Calculated properties

crystal; space group; system; method; remark; energy of substitution [eV]
Na2PbMnCl6; R3; Br_Cl (site 1 of 2), 1-in-24 replacement; PET-OMat-S (machine-learned potential); -; 0.50
Mg3Zn4O7; Imm2; La_Mg (site 2 of 2), 1-in-6 replacement; MS-B86bl; doubtful: it includes the strain energy of another functional's geometry; -0.06
In4PAsSb2; Amm2; Te_As, 1-in-4 replacement; r2SCAN+SOC; doubtful; 0.31
2H-tungsten diselenide; -; Si_W, 1-in-8 replacement; HSE06+D3(BJ); -; 4.22
CdHgS2; R3m; Cu substituting for Hg, 1 in 7; optB88-vdW; -; 0.76
ScHf2B6; P-31m; Zr_Hf, 1-in-12 replacement; PET-MAD-S 1.6 (machine-learned potential); -; 0.04
Cr4VTe8; P-3m1; Sb_Te (4-fold site), 1-in-16 replacement; SevenNet-l3i5 (machine-learned potential); -; 0.39
Ge5Si7; P-4m2; Sn_Si (site 1 of 4), 1-in-28 replacement; DFT-LDA; -; 0.35
SrAgO2; C2/m; Au_Ag (10-fold site), 1-in-6 replacement; DFT (PBEsol); -; 0.05
NiAs-type aluminum phosphide; -; C_P, 1-in-18 replacement; r2SCAN meta-GGA; -; 2.14
Sn2HfF8; -; Pb_Sn in a sheet, 1-in-8 replacement; r2SCAN meta-GGA; -; -0.29
Bi3Se4; R-3m; Ti_Bi (site 1 of 2), 1-in-12 replacement; rVV10; -; -0.78
PtPd3; P-6m2; Ir_Pt, 1-in-9 replacement; OFR2; doubtful: it includes the strain energy of another functional's geometry; 0.37
auricupride (AuCu3); -; Ge_Au, 1-in-8 replacement; MS-B86bl; doubtful: it includes the strain energy of another functional's geometry; 0.30
NiNb2S4Se2; -; Te substituting for S (next to 3 Nb) in a sheet, 1 in 12; HSE06 hybrid DFT; -; 0.87
wurtzite ZnSe; P63mc; C substituting for Se, 1 in 18; MACE-MPA-0 (machine-learned potential); -; 4.98
Cd3Zn4Se7; R3; Hg_Cd, 1-in-6 replacement; HSE06 hybrid DFT; -; 0.91
double perovskite Ba2ScSbO6; -; P_O, 1-in-24 replacement; DFT-LDA; doubtful: it includes the strain energy of another functional's geometry; 8.34
AlAs; P42/mnm; Sn substituting for As, 1 in 16; r2SCAN meta-GGA; -; 2.74
MgMoIr2; P4/mmm; Ru substituting for Ir, 1 in 16; PET-OMat-S (machine-learned potential); -; 0.83
In4Ga3AlN8; Cmm2; As_N (next to 3 Ga and 1 In), 1-in-16 replacement; MACE-MPA-0 (machine-learned potential); -; 1.87
HfZr4MoN6; P3m1; O_N (site 4 of 6), 1-in-24 replacement; HSE06 hybrid DFT; doubtful: it includes the strain energy of another functional's geometry; -1.53
ZnAl2SnN4; Pm; In_Sn, 1-in-4 replacement; DFT (PBEsol); doubtful; 1.13
Ba2CuGa7; Cmm2; Al_Ga (site 2 of 5), 1-in-21 replacement; r2SCAN+SOC; doubtful: it includes the strain energy of another functional's geometry; 0.32